luzonite Ga$_{3}$AlAs$_{4}$, chromium interstitial defect, an ordered alloy | r²SCAN | Bader charge of the Cr atom in charge state +1 0.77 e
Al$_{2}$SbAs (space group No. 115), substitutional chromium on the aluminum site, an ordered alloy | r²SCAN+rVV10 | Bader charge of the Cr atom in charge state +1 0.91 e | Bader charge of the Cr atom in charge state 0 0.91 e | Bader charge of the Cr atom in charge state -1 0.81 e